With HISS, we obtain for the (11-20) surface of Sc2SbTe in R-3m (4.1 Å film) (remark: doubtful: it includes the strain energy of another functional's geometry) a surface formation energy of 0.80 J/m^2.
Calculations on triclinic ordered ZnSnAs0.25P1.25Sb0.5 in P1 with DFT (PBEsol) yield a computed bandgap of 0.19 eV.
Calculations on a sheet of rhombohedral BiSbSeTe2 in R3m (N = 2 layers) with PBEsol+D3(BJ) yield an electron effective mass m* of 0.09 m₀.
With r²SCAN+rVV10+SOC, we obtain for a copper-on-silver substitution in monoclinic Mg2AgInSe4 (magnesium silver indium selenide) in Cm (on 1 of 4 sublattice sites) (remark: doubtful: it includes the strain energy of another functional's geometry) a ΔE_sub of -0.09 eV.
Calculations on monoclinic intermetallic NbVCu4 in C2/m with BEEF-vdW yield a volume of 13.4 Å^3/atom.
Calculations on a niobium-on-bismuth substitution in rhombohedral GeBi2Te4 in R-3m (on 1 of 8 sublattice sites) with BEEF-vdW yield a ΔE_sub of 0.69 eV.
Calculations on hexagonal intermetallic Hf2IrAl3(10-10) surface in P6_3/mmc (13.5-Å-thick slab) with DFT (LDA) yield an average DOS within approximately ±0.2 eV of the Fermi level of 0.875 states/eV per atom.
With hybrid DFT (HSE06), we obtain for the (101) facet of tetragonal CaY2As2 (calcium yttrium arsenide) in P4/mbm (10.5-Å-thick slab) a CBM depth below vacuum of 3.03 eV.
Calculations on the (10-10) facet of rhombohedral MgTiN2 (magnesium titanium nitride) in R-3m (3.5-Å-thick slab) with hybrid DFT (HSE06) yield an IP of 4.47 eV.
With DFT (PBEsol), we obtain for rhombohedral ordered InTe0.4Se0.2S0.4(11-20) surface in R-3m (8.3-Å-thick slab) a computed bandgap of 0.00 eV.
Calculations on monoclinic Al4NP3 in Cm with hybrid DFT (HSE06) yield a computed maximum bandgap in the neighbourhood of the Fermi energy of 1.357 eV and a computed HOMO-LUMO gap of 1.357 eV.
Calculations on an aluminum-on-mercury substitution in orthorhombic ordered Hg0.5Zn0.5S0.5Se0.5 in P222_1 (on 1 of 8 sublattice sites) with AM05 yield a computed maximum bandgap in the neighbourhood of the Fermi energy of 0.466 eV and a computed HOMO-LUMO gap of 0.000 eV.
Calculations on HfGeO4 in P21212 with MACE-MPA-0 (machine-learned potential) yield a lowest ω_opt(Γ) (< 0 if imaginary) of 100.5 cm^-1.
Calculations on tetragonal intermetallic CoNi5(110) surface in P4/mmm (5.2-Å-thick slab) with r²SCAN+SOC yield a maximum atom-resolved spin moment of 2.102 Bohr magnetons and a maximum absolute m_orb over all atomic sites of 0.087 Bohr magnetons.
Calculations on tetragonal intermetallic VAu8(001) surface in I4/mmm (4.0-Å-thick slab) with HSE12s (remark: not the ground state; doubtful) yield a spin polarization around the Fermi energy of -25.30 %.
With hybrid DFT (HSE06), we obtain for the (100) surface of Co2Ge3O8 in C2/m (14.3 Å film) a surface formation energy of 0.58 J/m^2.
Calculations on the neutral barium vacancy (12-fold site) in hexagonal Ba3SrTa2O9 (barium strontium tantalum oxide) in P6_3/m (30-atom supercell, referenced to the pure elements) with DFT (PBEsol) yield a formation enthalpy of 8.94 eV.
With rVV10, we obtain for Be substituting for As (6-fold site) in α-As2Te3 in C2/m (5% Be) a computed maximum bandgap in the neighbourhood of the Fermi energy of 0.344 eV and a computed HOMO-LUMO gap of 0.000 eV. Experimentally, undoped As2Te3 (monoclinic, C2/m) has a band gap of 1.0 eV (0 K).
With r²SCAN+SOC, we obtain for the (010) surface of CsNa2F3 in Immm (11.4 Å film) a surface formation energy of 0.34 J/m^2.
With HLE16, we obtain for hexagonal Al3As2Sb(10-10) surface in P6_3mc (10.7-Å-thick slab) an IP of 6.00 eV.
With hybrid DFT (HSE06), we obtain for trigonal Pb2SnSeTe2(11-20) surface in P3m1 (6.7-Å-thick slab) an IP of 4.79 eV.
Calculations on tetragonal intermetallic CrRh2Co in I4/mmm with DFT (r2SCAN) yield a net spin moment of 1.36 μ_B/atom.
With r²SCAN+D3(BJ)-ATM, we obtain for a silver-on-cadmium substitution in orthorhombic ordered Cd0.25Zn0.75O in Pmn2_1 (on 1 of 4 sublattice sites) a ΔE_sub of 3.12 eV.
With hybrid DFT (HSE06), we obtain for an antimony-on-magnesium substitution in monoclinic MgCd3Zn2O6 (magnesium cadmium zinc oxide) in Pm (on 1 of 4 sublattice sites) a computed maximum bandgap in the neighbourhood of the Fermi energy of 1.190 eV and a computed HOMO-LUMO gap of 0.000 eV.
Calculations on the (100) facet of monoclinic K2Sn3Te5 (potassium tin telluride) in C2/m (13.6-Å-thick slab) with HISS yield a computed bandgap of 0.76 eV.
Calculations on a (100) film of BaFeSi3 (barium iron silicide) (~8 Å thick, indexed on the ordered crystal's axes, outermost Fe replaced by Cu) with hybrid DFT (HSE06) yield an average DOS within approximately ±0.2 eV of the Fermi level of 0.334 states/eV per atom.
With r²SCAN+D3(BJ), we obtain for the (111) surface of Na in Im-3m (19.3 Å film) a computed bandgap of 0.00 eV. Experiment gives bulk Na (bcc, Im-3m) a band gap of 0 eV (a metal, no gap).
With r²SCAN0, we obtain for orthorhombic Sr2OTe in Cmcm a computed bandgap of 3.23 eV.
With DFT (LDA), we obtain for tetragonal intermetallic ErAu4 in I4/m a computed bandgap of 0.00 eV.
Calculations on a sulfur-on-fluorine substitution in monoclinic RbCl2F in Cm (on 1 of 9 sublattice sites) with DFT (PBEsol) yield a total spin moment m_s of the cell of 1 Bohr magnetons and a maximum atom-resolved spin moment of 0.338 Bohr magnetons.
Calculations on tetragonal intermetallic CoNi2Cu(110) surface in P4/mmm (7.0-Å-thick slab) with DFT (r2SCAN) yield a net spin moment of 0.83 μ_B/atom.
Calculations on trigonal Hg3InGa2Te3I3 in P31m with HSE06+D3(BJ) yield a compression modulus of 26 GPa.